DFT results

* Y3Ru2Au (P4/mmm, no. 123): MS0 (remark: doubtful: it includes the strain energy of another functional's geometry) formation energy from the elements -0.56 eV/atom
* VMoPtNi (Pmmm, no. 47), vanadium-site Ti (Ti_V), 1/8 substitution: SevenNet-l3i5 (machine-learned potential) substitution energy E_sub -0.66 eV
* BaCaS2 (P63/mmc, no. 194), Ca-site Na (Na_Ca), 1/8 substitution: rev-vdW-DF2 (remark: doubtful: it includes the strain energy of another functional's geometry) substitution energy E_sub 3.73 eV
* RaPdO2 (Cmcm, no. 63), neutral vacant O site (Va_O), pure-element reservoirs, 32-atom supercell: r2SCAN formation enthalpy 2.80 eV